DFT results

| compound | case | functional | remark | energy of the molecule beside the bond before it reacts (relative to the free gas and the empty glass) [eV] |
|---|---|---|---|---|
| hydrogenated amorphous silicon nitride (SiN:H) with 20% H (modelled as Si44N62H26) | reaction Si-H + NH3 → Si-NH2 + H2 of one molecule with one Si-H bond, at one 1.49 Å bond picked for a low product, with the attacked Si bonded to 1 H and 3 N, and the leaving H to 1 Si | rev-vdW-DF2 on r2SCAN+rVV10 geometries | not checked against measurements; the glass is a bond-switching model | -0.68 |
| Si32P4O74 model of phosphosilicate glass with one phosphorus atom per eight silicon atoms | reaction Si-O + HF → Si-F + H-O of one molecule with one Si-O bond, at one 1.62 Å bond picked for a low transition state, with the attacked Si bonded to 4 O, and the leaving O to 2 Si at an angle of 132° to the bond | r2SCAN on r2SCAN+rVV10 geometries | not checked against measurements; the glass is a bond-switching model | -0.50 |
| Si42C10O64 model of amorphous silicon oxycarbide containing 9 at.% carbon and no hydrogen | reaction Si-O + NH3 → Si-NH2 + H-O of one molecule with one Si-O bond, at one 1.61 Å bond picked as typical, with the attacked Si bonded to 4 O, and the leaving O to 2 Si at an angle of 129° to the bond | rev-vdW-DF2 on r2SCAN+rVV10 geometries | not checked against measurements; the glass is a bond-switching model | -0.40 |
| fluorosilicate glass (SiOF) with 7 atomic percent fluorine (model composition Si36F8O68) | reaction Si-O + HCl → Si-Cl + H-O of one molecule with one Si-O bond, at one 1.62 Å bond picked for a low transition state, with the attacked Si bonded to 4 O, and the leaving O to 2 Si at an angle of 131° to the bond | rev-vdW-DF2 on r2SCAN+rVV10 geometries | not checked against measurements; the glass is a bond-switching model | -0.29 |
| porous organosilicate glass (SiCOH) with two methyl groups to three Si (modelled as Si27C18O45H54) | reaction Si-O + HCl → Si-Cl + H-O of one molecule with one Si-O bond, at one 1.62 Å bond picked as typical, with the attacked Si bonded to 3 O and 1 C, and the leaving O to 2 Si at an angle of 141° to the bond | r2SCAN on r2SCAN+rVV10 geometries | not checked against measurements; the glass is a bond-switching model | -0.22 |
| amorphous Si2N2O network | reaction Si-N + HBr → Si-Br + H-N of one molecule with one Si-N bond, at one 1.87 Å bond picked for a low product, with the attacked Si bonded to 1 O and 3 N, and the leaving N to 3 Si at angles of 89° and 153° to the bond | PBE0-D3(BJ) on r2SCAN+rVV10 geometries | not checked against measurements; a learned potential made the glass | 0.23 |
| amorphous SiO2 with one OH group per six Si atoms (Si36O75H6 model) | reaction Si-O + NH3 → Si-NH2 + H-O of one molecule with one Si-O bond, at one 1.61 Å bond picked as typical, with the attacked Si bonded to 4 O, and the leaving O to 2 Si at an angle of 156° to the bond | rev-vdW-DF2 on r2SCAN+rVV10 geometries | not checked against measurements; the glass is a bond-switching model | -0.27 |
| a-SiCN:H with 39 at.% H (modeled as Si36N22C28H54) | reaction Si-N + H2O → Si-OH + H-N of one molecule with one Si-N bond, at one 1.77 Å bond picked for a low transition state, with the attacked Si bonded to 2 N and 2 C, and the leaving N to 1 H and 2 Si at angles of 116° and 118° to the bond | rev-vdW-DF2 on r2SCAN+rVV10 geometries | not checked against measurements; the glass is a bond-switching model | -0.41 |
| a-SiCN:H with 21 at.% H (modeled as Si46N32C26H28) | reaction Si-C + HF → Si-F + H-C of one molecule with one Si-C bond, at one 1.91 Å bond picked as typical, with the attacked Si bonded to 2 N and 2 C, and the leaving C to 1 H and 3 Si at angles of 97°, 112° and 127° to the bond | r2SCAN+rVV10 | not checked against measurements; the glass is a bond-switching model; this glass's gap and easiest reactions may be those of defects | -0.60 |
| OSG (SiCOH) with one methyl group per Si atom (modeled as Si22C22O33H66) | reaction Si-O + H2O → Si-OH + H-O of one molecule with one Si-O bond, at one 1.63 Å bond picked as typical, with the attacked Si bonded to 3 O and 1 C, and the leaving O to 2 Si at an angle of 130° to the bond | PBE0-D3(BJ) on r2SCAN+rVV10 geometries | not checked against measurements; the glass is a bond-switching model | -0.38 |
| borophosphosilicate glass with three B and two P to 14 Si (modelled as Si28B6P4O75) | reaction Si-O + HF → Si-F + H-O of one molecule with one Si-O bond, at one 1.61 Å bond picked as typical, with the attacked Si bonded to 4 O, and the leaving O to 2 Si at an angle of 150° to the bond | r2SCAN+rVV10 | not checked against measurements; the glass is a bond-switching model | -0.45 |
| amorphous Na2Si2O5 network | reaction Si-O + H2O → Si-OH + H-O of one molecule with one Si-O bond, at one 1.57 Å bond picked for a low transition state, with the attacked Si bonded to 4 O, and the leaving O to 1 Si and 3 Na at angles of 119°, 119° and 120° to the bond | PBE0-D3(BJ) on r2SCAN+rVV10 geometries | not checked against measurements; a learned potential made the glass; other bonds change too; the search is unsure in glasses with a metal | -1.10 |